DFT results

Within rev-vdW-DF2, Nb cluster with 5 atoms on a free-standing MoS$_{2}$ single layer containing V_S at one in 16 top S sites (unreacted adsorbed state) (remark: the same calculation in r2SCAN+rVV10 missed its lab check; rests on an intact structure that is metastable against reacting with the surface; the flat form isn't level) is found to have an E(heaped or upright) − E(flat-lying) of -0.80 eV.